DFT-HSE06 gives CdSiN2 (R3m, no. 160) a computed minimum direct band gap of 0.563 eV.